Computed values

crystal & space group & functional & ΔE_f [eV atom⁻¹] \\
\hline
CuPdMgGe & F-43m & LDA & -0.35 \\